Fe₂Pr₃Tm₂ (C2/c) by DFT (PBE) → a 16.00 angstrom, b lattice parameter 6.424 angstrom, c lattice constant 7.137 angstrom, conventional unit cell angle β 95.40 deg
Cd4Zn4STe7 (Cm), +1% biaxial strain in the (100) plane by DFT (PBE) → a 19.26 angstrom, b lattice parameter 4.499 angstrom, c lattice constant 15.05 angstrom, density ρ 5.358 g cm⁻³, average nearest-neighbour interatomic distance 2.665 angstrom, minimum first-shell distance around Zn 2.405 angstrom
tin monoxide (Pmn2₁), +0.5% biaxial strain parallel to (010) by PBE+D3(BJ) → a 3.367 angstrom, b lattice parameter 5.710 angstrom, c lattice constant 3.887 angstrom, density ρ 5.986 g cm⁻³, average nearest-neighbour interatomic distance 2.152 angstrom, minimum first-shell distance around O 2.152 angstrom [expt.: unstrained SnO (tP4, P4/nmm): density = 6.45 g/cm³]
ilmenite sodium antimonate by DFT (PBE) → a 5.385 angstrom, c lattice constant 16.26 angstrom, density ρ 4.703 g cm⁻³, average nearest-neighbour interatomic distance 2.081 angstrom, minimum first-shell distance around Sb 2.015 angstrom, longest center-to-vertex distance in the Sb coordination polyhedron 2.044 angstrom [expt.: a = 5.301, c = 15.932 Å (brizziite), density = 4.82 g/cm³ (brizziite, specific gravity)]
Si₄C₃Ge (Cm) by DFT (PBE) → a 10.84 angstrom, b lattice parameter 2.789 angstrom, c lattice constant 6.763 angstrom, density ρ 3.642 g cm⁻³, average nearest-neighbour interatomic distance 1.876 angstrom, conventional unit cell angle β 99.78 deg
AlZnMn₂ (P4/mmm), +1.6% axial strain in the [001] direction by DFT (PBEsol) → a 2.692 angstrom, c lattice constant 7.085 angstrom, density ρ 6.542 g cm⁻³, average nearest-neighbour interatomic distance 2.599 angstrom, minimum first-shell distance around Mn 2.598 angstrom, longest center-to-vertex distance in the Mn coordination polyhedron 2.692 angstrom
Zn₂AuHf₃ (P3̄m1), +3% axial strain in the [0001] direction by DFT (PBEsol) → a 4.614 angstrom, c lattice constant 5.895 angstrom, density ρ 13.19 g cm⁻³, average nearest-neighbour interatomic distance 2.836 angstrom, minimum first-shell distance around Au 2.852 angstrom, longest center-to-vertex distance in the Au coordination polyhedron 2.948 angstrom
ordered Cd₀.₇₅Zn₀.₂₅S (Cmmm) by DFT (PBEsol) → a 7.565 angstrom, b lattice parameter 10.62 angstrom, c lattice constant 3.788 angstrom, density ρ 5.795 g cm⁻³, average nearest-neighbour interatomic distance 2.540 angstrom
W₆Nb (Fmmm), -0.5% axial strain in the [001] direction by DFT (PBE) → a 3.202 angstrom, b lattice parameter 4.532 angstrom, c lattice constant 31.55 angstrom, density ρ 17.35 g cm⁻³, average nearest-neighbour interatomic distance 2.746 angstrom, minimum first-shell distance around W 2.739 angstrom
NbTaC (P3m1), -1.5% biaxial strain parallel to (0001) by DFT (PBEsol) → a 3.056 angstrom, c lattice constant 4.979 angstrom, density ρ 11.79 g cm⁻³, average nearest-neighbour interatomic distance 2.165 angstrom, minimum first-shell distance around Ta 2.163 angstrom, longest center-to-vertex distance in the Ta coordination polyhedron 2.163 angstrom
Cs2HfF6 (Fm-3m), at 5 GPa by DFT (PBEsol) → a 8.569 angstrom, density ρ 5.894 g cm⁻³, average nearest-neighbour interatomic distance 2.216 angstrom, mean bond length between the Hf site and its 6 nearest neighbours 1.982 angstrom
AlInTe₃ (Cm) by PBE+D3(BJ) → a 7.150 angstrom, b lattice parameter 4.099 angstrom, c lattice constant 9.834 angstrom, density ρ 6.045 g cm⁻³, average nearest-neighbour interatomic distance 2.768 angstrom, conventional unit cell angle β 90.22 deg